- TiSiAs (space group P4/nmm): rev-vdW-DF2 E$_{f}$ -0.65 eV atom⁻¹